Calculated properties

At the hybrid DFT (HSE06) level, a Si vacancy near the interface of SiO2 on the polar faces of 4H-SiC (model 4) (site bound to 4 C in 4H-SiC, 1.3 Å from interface 2, where its (000-1) carbon face meets SiO2) (remark: one site in one model; the defect moves or rebonds away from this site; includes a wider rearrangement of the stack; not converged with the cell's size; this method missed its lab check) shows a thermodynamic transition level ε(+1/-1) relative to the valence band maximum of amorphous SiO2 of 4.97 eV and a thermodynamic transition level (+1/-1), energy below the conduction band minimum of amorphous SiO2 of 2.50 eV.

According to hybrid DFT (HSE06), Si on Hf's site near the interface of monoclinic HfO2(001) on amorphous SiO2 (depth 5.8 Å into m-HfO2 measured from interface 1, 7 O neighbours) (remark: one site in one model; this method missed its lab check) has a thermodynamic transition level ε(-1/-2) relative to the valence band maximum of amorphous SiO2 of 5.51 eV and a thermodynamic transition level (-1/-2), energy below the conduction band minimum of amorphous SiO2 of 1.96 eV.